Simulation summary

harmonic transition-state theory on RPBE//rev-vdW-DF2 run on Ir(C2H4)(acac)(ads) → Ir(C2H4)(ads) + acac(ads) on Ir(100), acac: acetylacetonate (remark: the saddle is mainly another motion than the bond's breaking) finished: lg(k_fwd/s⁻¹) at 200 °C = 10.7, lg(k_fwd/s⁻¹) at 300 °C = 11.0, lg(k_fwd/s⁻¹) at 400 °C = 11.3, log10 of the site-normalized backward rate constant in s⁻¹ at unit coverages, 300 °C = 7.8
harmonic transition-state theory on rev-vdW-DF2 run on the reaction CCHCHCC* → CCHCHC* + C* on Rh(100) (remark: this method missed its lab check on barriers) finished: lg(k_fwd/s⁻¹) at 200 °C = 3.4, lg(k_fwd/s⁻¹) at 300 °C = 5.0, lg(k_fwd/s⁻¹) at 400 °C = 6.1, log10 of the site-normalized backward rate constant in s⁻¹ at unit coverages, 300 °C = -4.1
harmonic transition-state theory on rev-vdW-DF2 run on the reaction Ru(C2H5)Cp(CO)2* → Ru(C2H5)(CO)2* + (Cp)* on Ru(10-15) precovered with 8.9 O per nm², 1.69 nm² cell (remark: this method missed its lab check on clean surfaces' barriers; the layer rearranges into a higher form than its reference, and a lower one may exist; the layer has a lower arrangement that the search missed; the search may have missed a lower arrangement of the layer; DFT didn't follow the whole path; may be too fast, as any rise to the separated fragments isn't counted) finished: lg(k_fwd/s⁻¹) at 200 °C = -5.4, lg(k_fwd/s⁻¹) at 300 °C = -2.2, lg(k_fwd/s⁻¹) at 400 °C = 0.1
harmonic transition-state theory on rev-vdW-DF2 run on reaction MoCp(CO)2(NO)* → Mo(CO)2(NO)* + (Cp)* on Mo(321) precovered with 10.8 H per nm², 1.67 nm² surface supercell (remark: this method missed its lab check on clean surfaces' barriers; an adsorbed state may be short-lived; the barrier may be far too high, as the path may not begin at the reactant's lowest pose; only an estimate, as no saddle converged; may be too fast, as any rise to the separated fragments isn't counted) finished: lg(k_fwd/s⁻¹) at 200 °C = -15.2, lg(k_fwd/s⁻¹) at 300 °C = -10.2, lg(k_fwd/s⁻¹) at 400 °C = -6.7